First-principles data

At the PBEsol+DMFT level, LuTi₂Ga₄ [I4/mmm, tetragonal] shows a maximum dynamically screened moment of a d shell in the paramagnetic state of 0.310 Bohr magnetons, a largest instantaneous d-shell moment m_inst of 1.664 Bohr magnetons and an effective mass enhancement of 1.217. According to PBEsol+DMFT, CrAg₅ [Cmmm, orthorhombic] has a maximum dynamically screened moment of a d shell in the paramagnetic state of 4.610 Bohr magnetons and a largest instantaneous d-shell moment m_inst of 4.655 Bohr magnetons. At the PBEsol+DMFT level, TiAlGe [P6̄2m, hexagonal] (lattice fixed to that of ScAlGe) shows a maximum dynamically screened moment of a d shell in the paramagnetic state of 0.343 Bohr magnetons, a largest instantaneous d-shell moment m_inst of 1.704 Bohr magnetons and an effective mass enhancement of 1.274. According to PBEsol+DMFT, Rh₂In₃ [P3̄m1, trigonal] (external pressure of 16 GPa) has a maximum dynamically screened moment of a d shell in the paramagnetic state of 0.043 Bohr magnetons, a largest instantaneous d-shell moment m_inst of 1.107 Bohr magnetons and an effective mass enhancement of 1.064. According to PBEsol+DMFT, KCoO₂ [P4/nmm, tetragonal] ((001) in-plane biaxial strain of -2%) (remark: not the ground state) has a maximum dynamically screened moment of a d shell in the paramagnetic state of 3.636 Bohr magnetons and a largest instantaneous d-shell moment m_inst of 3.676 Bohr magnetons. At the PBEsol+DMFT level, V₆InSb [Pm3̄, cubic] shows a maximum dynamically screened moment of a d shell in the paramagnetic state of 0.397 Bohr magnetons, a largest instantaneous d-shell moment m_inst of 1.961 Bohr magnetons and an effective mass enhancement of 1.420. According to PBEsol+DMFT, NbSnSeTe₃ [P3m1, trigonal] has a maximum dynamically screened moment of a d shell in the paramagnetic state of 0.316 Bohr magnetons, a largest instantaneous d-shell moment m_inst of 1.740 Bohr magnetons and an effective mass enhancement of 1.123. At the PBEsol+DMFT level, Fe₆Co₂NiPd₃ [C2/m, monoclinic] shows a maximum dynamically screened moment of a d shell in the paramagnetic state of 2.389 Bohr magnetons and a largest instantaneous d-shell moment m_inst of 2.679 Bohr magnetons. At the PBEsol+DMFT level, MnHgS2 [P3m1] (on the lattice of CdHgS2) shows a maximum dynamically screened moment of a d shell in the paramagnetic state of 4.612 Bohr magnetons and a largest instantaneous d-shell moment m_inst of 4.647 Bohr magnetons. According to PBEsol+DMFT, RuC2 [Immm] has a maximum dynamically screened moment of a d shell in the paramagnetic state of 0.050 Bohr magnetons, a largest instantaneous d-shell moment m_inst of 1.419 Bohr magnetons and an effective mass enhancement of 1.075. At the PBEsol+DMFT level, VRuAs [F-43m] shows a maximum dynamically screened moment of a d shell in the paramagnetic state of 0.072 Bohr magnetons and a largest instantaneous d-shell moment m_inst of 1.780 Bohr magnetons. According to PBEsol+DMFT, MnCo3Se4 [P-43m] has a maximum dynamically screened moment of a d shell in the paramagnetic state of 4.504 Bohr magnetons and a largest instantaneous d-shell moment m_inst of 4.552 Bohr magnetons. According to PBEsol+DMFT, InNiF₆ [R3̄, rhombohedral] (uniaxially strained by +3% along [0001]) has a maximum dynamically screened moment of a d shell in the paramagnetic state of 2.814 Bohr magnetons and a largest instantaneous d-shell moment m_inst of 2.843 Bohr magnetons. At the PBEsol+DMFT level, tetragonal SrCuO₂ (uniaxially strained by +2.25% along [100]) shows a maximum dynamically screened moment of a d shell in the paramagnetic state of 0.147 Bohr magnetons, a largest instantaneous d-shell moment m_inst of 0.742 Bohr magnetons and an effective mass enhancement of 1.533. According to PBEsol+DMFT, Ni₂PtCo [P4/mmm, tetragonal] has a maximum dynamically screened moment of a d shell in the paramagnetic state of 1.479 Bohr magnetons, a largest instantaneous d-shell moment m_inst of 1.849 Bohr magnetons and an effective mass enhancement of 2.952. According to PBEsol+DMFT, Ta₃NiPt [Fmm2, orthorhombic] has a maximum dynamically screened moment of a d shell in the paramagnetic state of 0.042 Bohr magnetons, a largest instantaneous d-shell moment m_inst of 1.034 Bohr magnetons and an effective mass enhancement of 1.052.